Within HSE06, the Bi-Zn pair (Bi_{Si}–Zn_{Si}) in c-Si (charge 0, spin 1/2, about Cs symmetry, nucleus: Si with 4 Si at 2.35 to 2.36 Å, 6.05 Å from the atom with the most spin, mean of 2 alike) (remark: probably depends on the cell's size; the isotropic part lacks core polarization) is found to have a ²⁹Si HFC Axx (principal value of smallest magnitude) of -2.16 MHz, a middle principal silicon-29 HFC value by magnitude of -2.51 MHz and a largest-magnitude principal value of the ²⁹Si hyperfine tensor of -14.1 MHz.

Within RPBE on rescaled r2SCAN geometries, a free-standing 0.8 nm diameter [110] nanowire of Al2Sc in Fd-3m (15 atoms per repeat, as Al10Sc5, 300 K, current along the wire) (remark: not checked against measurements) is found to have a ballistic conductance at -0.2 eV relative to the Fermi level of 2.21 G₀, a ballistic conductance at -0.1 eV relative to the Fermi level of 2.33 G₀, a ballistic conductance at +0.1 eV relative to the Fermi level of 1.62 G₀ and a ballistic conductance at +0.2 eV relative to the Fermi level of 2.68 G₀.

Within HSE06 ΔSCF on r2SCAN+rVV10 geometries, a surface Y atom (bonded to 5 O, and to Cl of the adsorbate; 1.2 Å below the adsorbate-free surface's top heavy atom) beside reacted HfCl4 (split into Cl3Hf (on O and Y) and Cl (on Y)) on hydroxyl-terminated bixbyite Y2O3(111) with 3.1 bridging OH groups per square nanometer (θ = 0.52 nm⁻²) (remark: its lab check passed, but had no case like this; its calibration, in a metal, may not carry over; other products may be lower; less sure for a transition metal in a compound) is found to have an Y 3d5/2 binding energy (referenced to the vacuum level of the adsorbate-free surface, calibrated to one measured line) of 160.17 eV.

Within r2SCAN, C at a Σ = 13 (431)[-111] symmetric tilt GB in body-centred cubic W (ground-state solute position, one solute per 1.02 nm² of boundary) is found to have a d_min(C-W) at the C solute of 2.11 Å, a Bader charge of the C solute of -1.60 e and a V_Voronoi of the C solute of 11.1 Å3.